r²SCAN predicts that Cr2InCl6(11-20) surface in P-31m (thickness t = 6.2 Å) has a net magnetic moment of 0.8 μB per atom.

AM05 gives BaSrMn2F12 in R-3m a net magnetic moment of 0.4 μB per atom.